crystal, space group, method, result
AgCuI2, P-4m2, r²SCAN with spin-orbit coupling, spin splitting at the bottom of the conduction band with the r2SCAN meta-GGA 0.000 meV; r²SCAN spin-splitting energy ΔE at the VBM 1 meV; r2SCAN valence-band split-off energy 0.356 eV; r2SCAN k-linear spin-splitting coefficient at the CBM 0.01 eV Å; VBM k-linear spin-splitting strength (r2SCAN+SOC) 0.07 eV Å
KCuZnHfSe4, Ama2, hybrid DFT (HSE06), computed band gap Eg 2.7 eV